DFT results

We ran r²SCAN+rVV10//rev-vdW-DF2 on the reaction CH* → C* + H* on Si-terminated tetragonal WSi2(112) precovered with 4.8 Cl per nm² (1.24 nm² surface supercell) (remark: not checked against measurements) and found that its energy change of the surface reaction, each species adsorbed on its own is 1.26 eV.
We ran r²SCAN+rVV10 on the reaction B-N + HBr → B-Br + H-N of one molecule with one B-N bond in sp²-bonded a-BN (in the reaction product formed at one typical 1.48 Å bond, where the attacked B had 3 N ligands and the departing N bound 3 B at 105° and 108° to that bond) (remark: the glass is a bond-switching model) and found that its B–N distance for the scissile bond (attacked to departing atom) is 2.82 Å, its r(B_attacked–Br_molecule) is 2.11 Å, its d(Br_molecule–H_transferred) is 3.71 Å and its interatomic distance between the departing N and the migrating H is 1.03 Å.